hydroxylated (0001) surface of α-quartz SiO2 with 9.7 geminal Si-OH groups per nm², etch step (*O)Si(OH)3 + H2O(g) + NH3(g) → *OH + NH3(g) + Si(OH)4(g) (H2O breaking the last Si-O back bond, with NH3 as the proton's relay; once the site has reacted with 1 H2O), lateral cell size: 1.44 nm²
functional: HSE06-D3(BJ)//r2SCAN+rVV10 with a ωB97M-V cluster correction
remark: r2SCAN+rVV10 missed its lab check on barriers
activation energy from the adsorbed state: 0.93 eV
transition-state energy relative to the separated reactants: -0.20 eV

otherwise H-covered Si(110), reaction Sb(CH3)3(g) → Sb(CH3)2* + CH3* (dissociative adsorption) at two bonded surface atoms (bare Si and bare Si), 1.25 nm² cell
functional: RPBE//r2SCAN+rVV10
remark: r2SCAN+rVV10 missed its lab check on barriers; its electronic state is in doubt
activation energy from the adsorbed state: 1.63 eV
transition-state energy relative to the separated reactants: 1.31 eV
reverse barrier height E_b,rev: 2.77 eV